Calculated properties

[rev-vdW-DF2] cyclo[C(CH2CH3)(O)CHCHCHCH] adsorbed on Ir(211): net Bader charge on the adsorbate = -0.48 e, work function change on adsorption (one adsorbate per 1.09 nm²) = -0.80 eV, highest harmonic wavenumber of the adsorbate = 3098 cm-1
[rev-vdW-DF2//r2SCAN+rVV10] a-SiO2 with 4.1 OH/nm², etch step (*O)3Si(OH) + HF(g) + NH3(g) → (*O)2SiF(OH) + *OH + NH3(g) (HF breaking the Si-O back bond, with NH3 as the proton's relay), reactant-state bonds at one Si centre: r(Si–O) = 1.60/1.63/1.64/1.64 Å, cell area = 1.45 nm² (remark: r2SCAN+rVV10 missed its lab check on barriers; a better way to the gas may need less; a higher saddle may lie on the way; one patch of a glass that a learned potential made; one site of one small amorphous model; the saddle covers only a later part of the step; the surface is metastable, as it has a lower form): overall barrier (largest rise from any state to a later one, desorption included) = 1.11 eV
[PBE0-D3(BJ)//ωB97X-D3(BJ)] gas-phase dissociative electron attachment e⁻ + Me2SO2 → CH3SO2CH2 + H⁻, parent molecule: dimethyl sulfone (remark: not checked against measurements): thermochemical threshold energy at 0 K = 3.71 eV
[PBEsol ΔSCF on r2SCAN+rVV10 geometries] bare Mo(110), C atom (bonded to 2 H, O and C) of intact adsorbed BuOH, coverage 0.89 per nm² (remark: its lab check passed, but had no case like this): core-level C 1s binding energy (from the Fermi level, calibrated to one measured line) = 286.66 eV